1. Hf4Nb4Ni3Pd (I4mm): r²SCAN DOS within ~0.4 eV of EF 0.775 states/eV per atom, ΔH_mix relative to HfNbPd (P4/nmm) and HfNbNi (P4/nmm) 10.43 meV/atom
2. YbAg2Si2 (Fmmm): TPSS DOS within ~0.4 eV of EF 0.272 states/eV per atom
3. LaSc2Al3N6 (P3m1), in the YSc2Al3N6 lattice: AM05 DOS within ~0.4 eV of EF 0.185 states/eV per atom
4. SrZnInGa2 (C2): r²SCAN DOS within ~0.4 eV of EF 0.289 states/eV per atom